AlRuMo4N2 (P-6m2) / LDA / density of states within about 0.2 eV of the Fermi level 0.696 states/eV per atom
SnRhMnTi (F-43m) / PET-OMat-S (machine-learned potential) / volume 15.0 Å³/atom